In2Ga2P3As(11-20) slab [P3m1], 10.1 Å film | HSE06 hybrid DFT | average nearest-neighbor distance 2.429 Å | distance between the top and bottom atomic planes of the slab 9.019 Å | separation of the closest pair of atoms 2.286 Å